The (001) surface of Ti4MoN4 in I4/m was studied in RPBE (remark: on (001), next to Mo and Ti), where its activation barrier E_a for N2(ads) dissociation calculated with the RPBE functional equals 1.10 eV, its dissociative adsorption barrier of gas-phase N2 (RPBE) equals 0.52 eV, its RPBE dissociative adsorption energy of N2 (adjacent fragments) equals 0.31 eV and its transition-state energy E_TS for dissociative adsorption of N2 with the RPBE functional equals 0.52 eV.